optB88-vdW run on SrNbO₃ [R-3c], Vac_Sr[0] defect, 40 atoms per supercell (remark: doubtful) finished: density of states N(E) averaged over approximately E_F ± 0.4 eV = 0.245 states/eV per atom
GGA-PBEsol run on Mo₂N₃ [Cm], Cᵢ[0] defect, supercell of 30 atoms, under nitrogen-rich conditions finished: formation enthalpy = 3.11 eV